SrBi2O4 (C2/m), Ge on Bi's site by the study of a defect in HSE06 (with r²SCAN+rVV10's lattice and size correction) -> HSE06 donor ionization energy 1.38 eV, defect acceptor charge transition level (CTL) relative to E_V from the HSE06 hybrid functional 2.40 eV, depth of the deepest CTL from the closest band edge (HSE06 hybrid functional) 1.38 eV
Ga3AlP4 (P-43m), Se on P's site by a hydrogen-like model (on r²SCAN's band mass) (remark: a hydrogen-like estimate) -> HSE06 donor ionization energy 0.04 eV, depth of the deepest CTL from the closest band edge (HSE06 hybrid functional) 0.04 eV
monoclinic ZrO2 (No. 14), Ta_Zr center by the study of a defect in HSE06 (with r²SCAN's lattice and size correction) -> HSE06 donor ionization energy 0.69 eV, depth of the deepest CTL from the closest band edge (HSE06 hybrid functional) 0.69 eV
Zr7O11N2 (No. 1), Mo_Zr center by the study of a defect in HSE06 (with r²SCAN's lattice and size correction) -> HSE06 donor ionization energy 1.58 eV, defect acceptor charge transition level (CTL) relative to E_V from the HSE06 hybrid functional 2.99 eV, depth of the deepest CTL from the closest band edge (HSE06 hybrid functional) 1.88 eV
tungstenite (WS2) (No. 194), Co_i center by the study of a defect in HSE06 (with r²SCAN+rVV10's lattice and size correction) -> HSE06 donor ionization energy 0.37 eV, defect acceptor charge transition level (CTL) relative to E_V from the HSE06 hybrid functional 1.39 eV, depth of the deepest CTL from the closest band edge (HSE06 hybrid functional) 0.37 eV
Ag2Zn3F8 (C2/m), Al on Zn's site by a hydrogen-like model (on r²SCAN's band mass) (remark: a hydrogen-like estimate) -> HSE06 donor ionization energy 0.12 eV, depth of the deepest CTL from the closest band edge (HSE06 hybrid functional) 0.12 eV
MgZrO3 (R3c), Cr on Zr's site by the study of a defect in HSE06 (in r²SCAN's lattice) -> HSE06 donor ionization energy 4.95 eV, defect acceptor charge transition level (CTL) relative to E_V from the HSE06 hybrid functional 2.21 eV, depth of the deepest CTL from the closest band edge (HSE06 hybrid functional) 2.21 eV
BiSbSe3 (No. 62), Ge_Bi center by the study of a defect in HSE06 (with r²SCAN+rVV10's lattice and size correction) -> HSE06 donor ionization energy 0.83 eV, defect acceptor charge transition level (CTL) relative to E_V from the HSE06 hybrid functional 0.60 eV, depth of the deepest CTL from the closest band edge (HSE06 hybrid functional) 0.60 eV
Be2Ge2As3P (C2), Se on P's site by a hydrogen-like model (on r²SCAN's band mass) (remark: a hydrogen-like estimate) -> HSE06 donor ionization energy 0.04 eV, depth of the deepest CTL from the closest band edge (HSE06 hybrid functional) 0.04 eV
In2GeSe (No. 122), I_Se center by a hydrogen-like model (on r²SCAN's band mass) (remark: a hydrogen-like estimate) -> HSE06 donor ionization energy 0.00 eV, depth of the deepest CTL from the closest band edge (HSE06 hybrid functional) 0.00 eV
MgZn2Te3 (Cc), interstitial Na by the study of a defect in HSE06 (with r²SCAN+rVV10's lattice and size correction) -> HSE06 donor ionization energy 0.24 eV, defect acceptor charge transition level (CTL) relative to E_V from the HSE06 hybrid functional 2.35 eV, depth of the deepest CTL from the closest band edge (HSE06 hybrid functional) 0.24 eV
Y2Si2O7 (No. 11), Co_i center by the study of a defect in HSE06 (with r²SCAN's lattice and size correction) -> HSE06 donor ionization energy 1.74 eV, defect acceptor charge transition level (CTL) relative to E_V from the HSE06 hybrid functional 5.72 eV, depth of the deepest CTL from the closest band edge (HSE06 hybrid functional) 3.37 eV